DFT results

optB88-vdW gives LaNiGa$_3$ (space group I4mm, tetragonal) a V/N of 19 Å³ per atom.